{"formula": "IrBe", "sg": "P213", "xc": "PBE", "total magnetic moment per atom [μB/atom]": 0.0}
{"formula": "Li15Lu16AuO32", "sg": "Pmm2", "xc": "HSE06", "total magnetic moment per atom [μB/atom]": 0.0}